DFT results

According to MACE-MPA-0 (machine-learned potential), GeNiRu2Si2 [P4/mmm, #123] has a bulk modulus K of 233 GPa.

At the r²SCAN level, a Ge_Al center in AlZn7 [Fm-3m, #225] (1 out of 4) shows a D(E) averaged from about 0.4 eV below to about 0.4 eV above E_F of 0.294 states/eV per atom.

According to HSE12, KNa2P [Pmmn, #59] has a computed E_g^dir of 1.090 eV.

Experiment gives Mg2GeO4 (Fd-3m) a bulk modulus of 179 GPa (spinel, single crystal, 298 K, adiabatic). At the MACE-MPA-0 (machine-learned potential) level, gamma-magnesium orthogermanate shows a bulk modulus K of 155 GPa.

At the GGA-PBEsol level, the (10-10) surface of CuPt3 [R-3m, #166] (t_film = 6.3 Å) shows a ⟨d_NN⟩ of 2.574 Å, a slab thickness between the outermost nuclei of 4.853 Å and a min. internuclear distance of 2.474 Å.

At the DFT-LDA level, a neutral V_Rh center in IrMo2Rh [Pmm2, #25] (32-atom cell, chemical potentials of the pure elements) (remark: doubtful: it includes the strain energy of another functional's geometry) shows an E_form of 3.84 eV.

At the PBEsol+DMFT level, the (10-10) surface of AlMn2O6 [P-31m, #162] (t_film = 8.1 Å) shows a computed E_gap of 0.00 eV.

At the GGA-PBEsol level, a neutral V_Pd center (next to 3 Mg, 7 Pd and 2 Sb) in MgPd4Sb [C2/m, #12] (periodic cell with 36 atoms) shows a mean outward relaxation of the nearest neighbours around the defect of -0.066 Å and a maximum host-atom displacement Δr_max of 0.243 Å.

According to WC, the (1 0 0) surface of Bi2CaIn3 [C2/c, #15] (t_film = 10.6 Å) has a computed E_gap of 0.00 eV.

At the HSEsol level, the (0 1 0) surface of η-AuSn4 [Ccce, #68] (t_film = 5.9 Å) shows a work function φ of 3.83 eV.

According to HSEsol, the (0 1 0) surface of CdCsLiO2 [P-1, #2] (t_film = 16.9 Å) has a VBM depth below vacuum of 4.41 eV.

According to WC, Al3Cu3NbTa [P4mm, #99] has a D(E) averaged from about 0.4 eV below to about 0.4 eV above E_F of 0.553 states/eV per atom.

According to MACE-MPA-0 (machine-learned potential), BeCr4Ru8Sn3 [Pm-3m, #221] (remark: not the ground state) has a transverse elastic wave velocity in the polycrystal of 2.892 km/s and a θ_D from the mean sound velocity of 396.0 K.

At the GGA-PBEsol level, Li4Sr4As3P [Pm] shows an average bond length from As to its 9 closest atoms of 2.988 Å and an average bond length from P to its 9 closest atoms of 2.959 Å.

According to r²SCAN, Sc substituting for Y in La5Y3Sb8 [R-3m] (1 in 6) has a substitution energy of 0.84 eV.

At the HISS level, the (10-10) surface of NaYTl2Cl6 [R-3] (8.7 Å film) shows a computed E_g^dir of 5.192 eV.